Computed values

- diamond cubic silicon, nitrogen–carbon complex (N(Si)–C(Si)), charge 0, spin 1/2, about C3v symmetry, nucleus: Si with 4 Si at 2.35 to 2.38 Å, 3.38 Å from the atom with the most spin, mean of 3 alike: HSE06 (remark: sensitive to the k-mesh) integrated spin magnetization in the atom's Voronoi volume 0.049 electrons, Ns↑ − Ns↓ in the atom's PAW sphere 0.004 electrons, atomic p spin population ρp (PAW sphere) 0.021 electrons, d contribution to the site's PAW-sphere spin magnetisation 0.001 electrons